Computed values

crystal, symmetry, system, method, density of states within about 0.2 eV of the Fermi level [states/eV per atom]
RhNiP(100) surface, No. 129, 3.5 Å thick, DFT-LDA, 0.441